Simulation summary

## TiSSe in P3m1, sheet, 2 layers
DFT-LDA results
WF: 5.82 eV

## HfSeTe, 2D sheet
DFT (PBEsol) results
WF: 4.80 eV

## WS₂, bromine substituting for sulfur (Br_S) in a sheet, 1 in every 24 substituted
DFT (PBE) results
remark: doubtful
WF: 4.02 eV

## CuSnO2 in P4mm, sheet, 3 layers
PBEsol+D3(BJ) results
remark: doubtful: the k-mesh, or the interpolation on it, may be too coarse
WF: 5.04 eV

## trigonal AuCuSn₂(10-10) slab in P-3m1, no. 164, 7.5 Å thick
rev-vdW-DF2 results
WF: 4.34 eV

## trigonal WMoSi₂(10-10) slab in P-3m1, no. 164, 5.4 Å thick
r2SCAN+rVV10 results
WF: 4.67 eV

## cubic CuAl₃(111) slab in Pm-3m, no. 221, 9.0 Å thick
r2SCAN+rVV10 results
WF: 4.05 eV

## C54 TiSi₂(010) slab in Fddd, no. 70, 10.2 Å thick
DFT (PBE) results
WF: 4.59 eV
measured: TiSi2 (Fddd): work function 3.95 eV